Pt3NiTa6 (Amm2, No. 38), under biaxial strain of +1.5% in the (100) plane, other dimensions fixed
functional: HSE06
calculated bandgap energy: 0.00 eV

VInO4-V
functional: PBEsol
calculated bandgap energy: 1.66 eV